We ran PET-OMAD-S (machine-learned potential) on monoclinic Na2MgSnTe4 (P2/m, #10) and found that its shear modulus (VRH average) is 13.96 GPa, its VRH-averaged elastic modulus E is 36.42 GPa, its VRH Poisson's ratio is 0.304, its isotropic aggregate VP is 3.146 km s⁻¹, its transverse elastic wave velocity in the polycrystal is 1.668 km s⁻¹ and its Debye characteristic temperature from elastic data is 180.8 K.